Computed values

crystal & symmetry & case & functional & separation of the gallium–nitrogen neighbours most extended by the load when sheared to 17.5% strain [Å] & separation of the gallium–nitrogen neighbours most extended by the load when sheared to 21% strain [Å] & separation of the gallium–nitrogen neighbours most extended by the load when sheared to 23.2% strain [Å] & separation of the gallium–nitrogen neighbours most extended by the load when sheared to 24.5% strain [Å] & separation of the gallium–nitrogen neighbours most extended by the load when sheared to 26.2% strain [Å] & separation of the gallium–nitrogen neighbours most extended by the load when sheared to 28% strain [Å] \\
\hline
GaN (gallium mononitride) & P6$_{3}$mc & hexagonal wurtzite, shear plane (11$\bar{2}$2), shear direction [11$\bar{2}$$\bar{3}$], cell otherwise free to deform & r2SCAN & 1.997 & 2.005 & 2.010 & 2.011 & 2.012 & 2.008 \\